MoPt2Si2Ge, thin film exposing the (010) face, approximately 9 Å thick, indexed in the unit cell of the ordered structure by DFT-r2SCAN → work function Φ 4.18 eV
ZrCd3 in Pm-3m, (111) facet, 12.5 Å thick film by DFT-HSE06 → work function Φ 3.61 eV
Pd8ZnIn2 in C2/m, (110) facet, 11.7 Å thick film by DFT-PBEsol → work function Φ 4.58 eV
MgScNi, (001) film, about 8 Å thick (on the ordered crystal's own axes), with Cd for the outermost Mg by HSEsol+SOC → work function Φ 3.71 eV
ZrNbMn2 in Fm-3m, (110) surface, 8.7 Å film by DFT-PBEsol → work function Φ 4.28 eV
LaCu2InGe in P4/nmm, (100) facet, 8.5 Å thick film by GAM → work function Φ 3.71 eV
Co5Ni in P-62m, (10-10) facet, 14.8 Å thick film by DFT-r2SCAN → work function Φ 4.40 eV
CaAu2GaGe in P4/nmm, (100) surface, 4.3 Å film by DFT-r2SCAN → work function Φ 3.78 eV
Y4NbN5 in I4, (100) surface, 11.2 Å film by DFT-PBEsol → work function Φ 2.10 eV
Sc2ZrGa2, (101) film, about 12 Å thick (on the ordered crystal's own axes) by HISS → work function Φ 3.49 eV
Mo3Zn2N in P4_132, (001) facet, 10.1 Å thick film by DFT-HSE06 → work function Φ 4.19 eV
Pd4NiAl5 in P4/mmm, (110) facet, 8.5 Å thick film by r2SCAN+rVV10 → work function Φ 4.91 eV
Cu5Zn2Al, thin film exposing the (100) face, thickness ≈ 7 Å, indexed as {110} in the underlying tetragonal cell, Sn substituted for the outermost Al by DFT-HSE06 → work function Φ 4.39 eV
Cd5ZnO6 in C2/m, (010) surface, 14.7 Å film by optPBE-vdW → work function Φ 4.94 eV
PtNiO2, (11-20) film, about 7 Å thick (on the ordered crystal's own axes), with Hg for the outermost Ni by DFT-PBEsol → work function Φ 4.44 eV
Hf2TiSe2Te4 in C2/m, free-standing 2D crystal, 2 monolayers by DFT (LDA) → work function Φ 5.22 eV
BaAg3In, thin film exposing the (100) face, thickness of about 8 Å, with substitution of the outermost Ag by Zn by DFT-r2SCAN → work function Φ 3.40 eV
Ca2Ag, thin film exposing the (10-10) face, ca. 7 Å thick by HSEsol → work function Φ 2.80 eV
Ti4MoBi in C2/m, (100) facet, 14.3 Å thick film by HSEsol → work function Φ 3.46 eV
Zr2ZnAl, thin film exposing the (100) face, thickness ≈ 11 Å, indexed as {110} in the underlying tetragonal cell, In substituted for the outermost Al by vdW-DF2 → work function Φ 4.15 eV
Ge4S6TeSe, free-standing 2D crystal by DFT-r2SCAN (remark: doubtful) → work function Φ 5.40 eV
Hf3Zr2C2N3 in I4mm, (110) facet, 6.8 Å thick film by DFT-HSE06 → work function Φ 2.53 eV
Y2RhNiAl in Imm2, (100) surface, 8.2 Å film by r2SCAN+rVV10 → work function Φ 3.57 eV
HfPdSi2 in Pmc2_1, (010) facet, 20.9 Å thick film by DFT-HSE06 → work function Φ 3.41 eV
TiMo3 in Fm-3m, (110) facet, 4.4 Å thick film by DFT-PBEsol → work function Φ 4.56 eV
LaPtGa2Al in Imm2, (100) facet, 17.0 Å thick film by DFT-PBEsol → work function Φ 4.09 eV
ZrRhPdAl in I-4m2, (100) surface, 6.2 Å film by DFT-r2SCAN → work function Φ 3.95 eV
Nb4Rh in R-3m, (0001) facet, 13.8 Å thick film by HISS → work function Φ 3.81 eV
Fe8Co2Si in C2/m, (100) facet, 6.9 Å thick film by DFT-HSE06 → work function Φ 4.24 eV
Y3Co in Pnma, (001) facet, 15.4 Å thick film by DFT-PBEsol → work function Φ 3.38 eV
Hf4SiP in P4/mcc, (101) facet, 8.1 Å thick film by r2SCAN+SOC → work function Φ 3.40 eV
Sc4Pd2AuGa in R-3m, (10-10) facet, 5.4 Å thick film by DFT-PBEsol → work function Φ 3.47 eV